Computed values

| crystal | symmetry | case | method | remark | minimum incident Xe ion energy to transfer the threshold displacement energy (any surviving defect) [eV] | knock-on threshold Eth (incident electron energy, any stable defect) [keV] |
|---|---|---|---|---|---|---|
| SiC (carborundum) | P6_3mc, No. 186 | primary knock-on carbon atom, 4H polytype, on one of the polytype's inequivalent sites, bonded to 4 Si, 192-atom cell at 0 K, kicked along [0.01 0.04 -0.05 1], 69° from pointing at a bonded neighbour, on a line that passes 0.1 Å from the Si atom 3.1 Å ahead | r2SCAN molecular dynamics | not checked against measurements; from the kinematics of one head-on collision with a free atom | 210 | 278 |